Simulation summary

[r2SCAN+rVV10] clean W(110), (tert-butylimido)tris(dimethylamido)tantalum adsorbed on a full inhibitor layer of (dimethylamino)trimethylsilane (bound by SiMe3(NMe2) → SiC5H14N* + ½ H2; 2.0 per nm²), 1.48 nm² cell: closest H···H contact between the adsorbed molecule and the inhibitor layer = 2.17 Å, precursor Ta height above the top non-hydrogen atom of the undisturbed layer = 2.8 Å, total Bader charge of the adsorbed molecule = 0.00 e
[r2SCAN+rVV10] bare Ru(0001), tricarbonyl(trimethylenemethane)ruthenium adsorbed on a full inhibitor layer of butanethiol (bound by BuSH → C4H9S* + ½ H2; 5.7 per nm²), less one molecule per cell,, 1.57 nm² cell (remark: the adsorbed precursor has a lower state, perhaps behind a barrier): closest H···H contact between the adsorbed molecule and the inhibitor layer = 2.17 Å, precursor Ru height above the top non-hydrogen atom of the undisturbed layer = 2.1 Å, total Bader charge of the adsorbed molecule = -0.01 e